Simulation summary

When chromium incorporated on the aluminum sublattice (Cr_Al) in tetragonal InAlP2 (P-4m2) (at the chemical-potential limit giving the lowest formation energy, Δμ(Cr) = -1.01 eV, Δμ(Al) = -1.35 eV (elemental references)) is calculated with r2SCAN with HSE06 band edges (remark: the defect may not keep this charge in a larger cell; not checked against measurements), the formation energy with Fermi level at valence band top (charge +2) is 1.53 eV. When the etch step (*Ge)2Ge(OH)2 + H2O(g) + NH3(g) → (*Ge)Ge(OH)3 + *GeH + NH3(g) (H2O breaking the Ge-Ge back bond, with NH3 as the proton's relay; once the site has reacted with 1 H2O) on H-Ge(100) surface (2×1, 1 H on each dimer atom) (1.28 nm² slab model) is calculated with rev-vdW-DF2//r2SCAN+rVV10 (remark: not checked against measurements), the co-adsorption energy of both molecules before reaction (negative if bound) is -0.98 eV, the reaction energy (from the separated reactants to the separated products) is 0.35 eV, the reaction energy (from the separated reactants to the adsorbed products, before desorption) is -0.16 eV and the desorption energy of the gaseous product is 0.51 eV. When an ordered monolayer of the amine C8H19N (R-NH2 → RNH2*, R = octyl) on pristine Ir(111) (coverage 4.49 molecules nm⁻², 2 per surface cell) is calculated with rev-vdW-DF2 (remark: not checked against measurements), the work function of the uncoated surface is 5.79 eV. When an unsupported (001) nanosheet comprising 2 cationic layers of orthorhombic Pca21-HfO2 (polarization along c, H2O adsorbed on both sides, 2 per side per 26 Å² surface cell) is calculated with r2SCAN+rVV10 (remark: not checked against measurements; it may have no barrier to the lower form; only metastable), the spacing between cation layers 1 and 2 (counted from the polarization's positive face) is 2.598 Å. We ran r2SCAN with HSE06 band edges on strontium incorporated on the aluminum sublattice (Sr_Al) in cubic InAl3As4 (P-43m) (atomically ordered alloy, growth limit most favourable to defect formation, strontium and aluminum chemical potentials of -2.57 and -1.15 eV, respectively, measured from the elements) (remark: not converged with the cell's size; not checked against measurements) and found that its formation energy with Fermi level at valence band top (charge -1) is 3.23 eV and its formation energy with Fermi level in mid gap is 2.15 eV. We ran RPBE-D3//r2SCAN+rVV10 on RuCp2 adsorbed on AlN(0001), with OH on three in four of the top Al atoms and H2O on the rest (undissociated, 1.00 molecules/nm²) (remark: not checked against measurements; the slab has an unscreened polarization field; the surface is metastable, as it has a lower form; a bond of the surface opens) and found that its adsorption energy (negative if bound) is -0.53 eV. We ran r²SCAN on a Zn atom (bonded to 4 O; 3.72 Å from the defect) at interstitial H (charge +1; as a hydroxyl; nearest metals Zn at 2.5 Å, In at 2.5 Å, In at 2.8 Å, In at 2.9 Å and Ga at 2.9 Å) in In-Ga-Zn oxide (amorphous, 3:1:2 metal atomic ratio) (remark: not checked against measurements; a learned potential made the glass; without the cell's charged background, about 0.2 eV higher per unit of positive charge; with the core hole its sign may differ) and found that its initial-state Zn 1s binding-energy shift (relative to its element's mean in the defect-free film) is 0.19 eV and its initial-state Zn 1s binding-energy shift (relative to the same atom without the defect) is 0.04 eV. When an O atom (bonded to 4 In at 2.06 to 2.23 Å) in In-Ga-Zn oxide (amorphous, 2:1:1 metal atomic ratio) (melt-quench model no. 8, without defects) is calculated with HSE06 on r2SCAN geometries (remark: such values missed their lab check; a learned potential made the glass), the quadrupole coupling C_Q of ¹⁷O is 2.31 MHz. We ran r2SCAN+rVV10 on SiMe2Cl2 adsorbed on bare monoclinic ZrO2(-111) (undissociated, 0.75 molecules/nm²) (remark: at best metastable, as a reacted form is lower in r2SCAN+rVV10) and found that its net Bader charge on the adsorbate is 0.03 e and its vacuum level shift on adsorption is -0.85 eV. When hafnium incorporated on the lanthanum sublattice next to zirconium incorporated on the lanthanum sublattice (Hf_La–Zr_La) in hexagonal lanthana (P-3m1) (charge +1, spin 1/2, about Cs symmetry, nucleus: La with 7 O at 2.39 to 2.65 Å, 4.0 Å from the atom with the most spin, mean of 2 alike) is calculated with r2SCAN on HSE06 geometries (remark: this charge is never the stable one; the isotropic part lacks core polarization), the isotropic ¹³⁹La hyperfine coupling a is 18.2 MHz and the axial ¹³⁹La hyperfine coupling b (A∥ = a + 2b) is 0.52 MHz. We ran r2SCAN+rVV10 on the reaction MeOH → OMe* + H* (dissociative adsorption) on bare anatase TiO2(101) (lateral cell size 1.16 nm²) and found that its calculated gap of the thin slab with its surface states (before the step) is 2.89 eV, its calculated gap of the thin slab with its surface states (at the transition state) is 2.45 eV and its calculated gap of the thin slab with its surface states (with the products adsorbed) is 2.63 eV. We ran HSE06 on r2SCAN+rVV10 geometries on Sr/Si co-doped zinc-blende GaN (8.33% Sr and 8.33% Si, as fractions of cation sites) (0 GPa, Ga40Sr4Si4N48 quasirandom supercell, single configuration) (remark: not checked against measurements) and found that its highest filled level relative to the wurtzite phase's (aligned at the anions) is 0.13 eV and its lowest empty level relative to the wurtzite phase's (aligned at the anions) is -0.12 eV. We ran BEEF-vdW on rev-vdW-DF2 geometries on an ordered monolayer of the carboxylic acid C7H6O2 (R-COOH → RCOO* + ½ H2, R = phenyl) on pristine Nb(110) (coverage 4.34 molecules nm⁻², 2 per surface cell) (remark: this kind of calculation missed its lab check; such changes were mostly too negative; a carboxylate has bent over, and binds through its carbon too) and found that its change in work function on coating is -1.03 eV. We ran r2SCAN+rVV10 on the reaction Ge-S + HCl → Ge-Cl + H-S of one molecule with one Ge-S bond in amorphous GeS2 (at one 2.15 Å bond picked for a low transition state, with the attacked Ge bonded to 3 S, and the leaving S to 2 Ge at an angle of 105° to the bond, in the product) (remark: a learned potential made the glass; other bonds change too; the molecule splits at another bond first) and found that its Bader charge of the attacked Ge is 1.52 e, its Bader charge of the leaving S is -0.35 e, its Bader charge of the molecule's Cl is -0.50 e and its Bader charge of the transferred H is 0.03 e. When fluorine incorporated on the oxygen sublattice next to titanium incorporated on the magnesium sublattice (F_O–Ti_Mg) in rocksalt magnesia (charge 0, spin 3/2, about Cs symmetry, nucleus: O with 6 Mg at 2.09 to 2.14 Å, 4.58 Å from the atom with the most spin, mean of 2 alike) is calculated with DD-PBE0 on HSE06 geometries, the isotropic ¹⁷O hyperfine coupling a is -1.35 MHz, the axial ¹⁷O hyperfine coupling b (A∥ = a + 2b) is -0.17 MHz, the quadrupole coupling eQVzz/h of ¹⁷O is 0.40 MHz and the net spin on the atom (in its Voronoi cell) is 0.002 electrons. We ran binary-encounter-Bethe (BEB) theory on G0W0 levels//ωB97X-D3(BJ) on gaseous ZnHBr (name: bromohydridozinc) (remark: not checked against measurements) and found that its electron energy at the peak of the ionization cross section is 68 eV.